First-principles data

HSE06 run on TlInF4 in Cmcm finished: calculated band gap = 4.51 eV
HSE06 run on Mg4CdS5 in I4/m finished: calculated band gap = 3.02 eV
PBEsol run on SrAg2O4 in I41/a finished: calculated band gap = 1.10 eV
r2SCAN run on PbThO3 in P21/m finished: calculated band gap = 3.08 eV
r2SCAN run on potassium dioxide in C2/c finished: calculated band gap = 1.03 eV
PBE run on K2SO4 in P-3m1 finished: calculated band gap = 4.97 eV
HSE06+D3 run on TlTaO4 in I41/a finished: calculated band gap = 3.20 eV
r2SCAN run on Ta3Cr3BeP2 in P-62m finished: calculated band gap = 0.00 eV
DD-r2SCANH with spin-orbit coupling run on Y3Mg2N4Cl in R-3m finished: calculated band gap = 2.19 eV
GW (G0W0@r2SCAN) run on Ba2B6O11 in Fdd2, start: r²SCAN finished: calculated band gap = 8.67 eV
r2SCAN run on Hf3Ti2Rh3 in P63/mcm finished: calculated band gap = 0.00 eV
r2SCAN+rVV10 run on Th3O5S in P-3m1 finished: calculated band gap = 3.15 eV
HSE06 run on RbAlS2 in I-42d finished: calculated band gap = 4.79 eV
r2SCAN+rVV10 run on PtI3Cl in Pc finished: calculated band gap = 0.68 eV
HSE06 run on Li7Si2NO10 in Cm finished: calculated band gap = 7.19 eV
HSE06 run on LiIrF4 in P21/c finished: calculated band gap = 3.32 eV
HSE06 run on NaH2BCO5 in P21 finished: calculated band gap = 7.71 eV
PBE run on yttrium disulfide in P21/c finished: calculated band gap = 0.36 eV
PBE run on ZnHfF6 in R-3 finished: calculated band gap = 6.17 eV
r2SCAN run on cuprous ferrite in Pna21 finished: calculated band gap = 0.80 eV [experimental value: CuFeO2 (delafossite, R-3m): band gap = 1.5 eV (indirect, approximate)]
TASK run on lithium tetrafluoroberyllate in Fd-3m finished: calculated band gap = 12.84 eV
an optimally tuned hybrid with spin-orbit coupling run on Ba3P14 in C2 finished: calculated band gap = 2.35 eV
HSE06+D3 run on TlSbO2 in C2/c finished: calculated band gap = 1.66 eV
HSE06 run on CsBaF3 in R3c finished: calculated band gap = 7.71 eV
r2SCAN+rVV10 run on KPaSe3 in Pm-3m finished: calculated band gap = 1.10 eV
r2SCANh run on Na6Ni3Sn7O20 in P-1 finished: calculated band gap = 3.37 eV
rev-vdW-DF2 run on Ge2H3ICl2 in P1 finished: calculated band gap = 2.95 eV
HSE06 run on lithium orthoniobate in P2/c finished: calculated band gap = 5.58 eV
r2SCAN run on Pb3WO6 in P1 finished: calculated band gap = 2.53 eV
r2SCAN run on Pd3Sb in Fm-3m finished: calculated band gap = 0.00 eV
HSE06 run on AgAsSeS in Cc finished: calculated band gap = 1.05 eV
HSE06 run on SrCu2GeSe4 in Ama2 finished: calculated band gap = 1.70 eV